With HSE06-D3(BJ)//r²SCAN+rVV10, we obtain for the etch step (*Ge)3GeBr + HF(g) → (*Ge)2GeBrF + *GeH (HF breaking the Ge-Ge back bond) on Ge(111), with one Br on each top Ge atom (1.25 nm² cell) (remark: r2SCAN+rVV10 missed its lab check on barriers; a higher saddle may lie on the way; other bonds change too; the product probably lies well above its usual form) an energy barrier for the reverse reaction of 1.12 eV.
With RPBE//r²SCAN+rVV10, we obtain for the reaction Mg(C5H5)2(g) + H* → MgC5H5* + C5H6(g) (exchange with a surface group; the molecule's C atom bonds to the surface group's H atom, and the rest of the molecule stays on the surface) at a surface N adatom on H-terminated Al0.25Ga0.75N(0001)-(2×2) with N adatoms (periodic surface cell, 1.04 nm²) (remark: not checked against measurements; a higher saddle may lie on the way; one random arrangement of the alloy; the saddle covers only a later part of the step; the saddle covers only part of the step) a reverse barrier from the adsorbed products of 0.85 eV.